isolated slab with 6 metal-atom layers built from bulk P42/nmc Hf0.5Zr0.5O2 in the (101) orientation, indexed on a 3.6 × 3.6 × 5.2 Å cell, Hf and Zr in alternate planes, with 2 H2O taken up on each face, doped with 1 Ti for Hf per 45 Å² cell, dopants in the second cation layer at the face with the higher vacuum level before doping by r2SCAN on r2SCAN+rVV10 geometries (remark: not checked against measurements) => solution energy E_sol referenced to rutile-phase TiO2 and monoclinic HfO2 0.006 eV per Ti